hybrid DFT (HSE06) run on w-AlN, Be–Ti complex (Be_Al–Ti_Al) finished: transition level above valence band (+1/0) = 0.42 eV, transition level below conduction band (+1/0) = 5.18 eV, transition level above valence band (0/-1) = 4.07 eV, transition level below conduction band (0/-1) = 1.53 eV, transition level above valence band (-1/-2) = 5.56 eV, transition level below conduction band (-1/-2) = 0.04 eV
r2SCAN with HSE06 band edges run on Bi2La4O9 [No. 1], O monovacancy, 1a position with (x, y, z) = (0.17, 0.6, 0.58) finished: transition level above valence band (+2/+1) = 2.55 eV, transition level below conduction band (+2/+1) = 1.06 eV
r2SCAN with HSE06 band edges run on Al2Cu2Se3S [No. 5], Cu monovacancy finished: transition level above valence band (0/-1) = 0.12 eV, transition level below conduction band (0/-1) = 2.34 eV
r2SCAN with HSE06 band edges run on In2Cu2Se3S [No. 5], F-on-Se substitution, 2a position with (x, y, z) = (0, 0.77, 0) finished: transition level above valence band (+1/0) = 0.87 eV, transition level below conduction band (+1/0) = 0.01 eV
DD-RSH-CAM run on Zr(PO4)F [C2/c], S on F's site (remark: further charges may be stable) finished: transition level above valence band (+3/+2) = 3.08 eV, transition level below conduction band (+3/+2) = 5.60 eV, transition level above valence band (+2/+1) = 3.08 eV, transition level below conduction band (+2/+1) = 5.60 eV, transition level above valence band (+1/0) = 3.33 eV, transition level below conduction band (+1/0) = 5.35 eV
PBE0 run on monoclinic ZrO2 [P21/c], Al on Zr's site next to Mg on Zr's site (remark: the host may rearrange around Al_Zr–Mg_Zr(+1); the host may rearrange around Al_Zr–Mg_Zr(0)) finished: transition level above valence band (+1/0) = 0.92 eV
r2SCAN with HSE06 band edges run on MgZn7O8 [Cm], O vacancy, site 2a at 0.28 0 0.67 (remark: further charges may be stable) finished: transition level above valence band (+2/0) = 1.65 eV, transition level below conduction band (+2/0) = 1.17 eV
hybrid DFT (HSE06) run on Al3ScN4 [No. 8], interstitial H finished: transition level above valence band (+1/-1) = 3.05 eV, transition level below conduction band (+1/-1) = 1.98 eV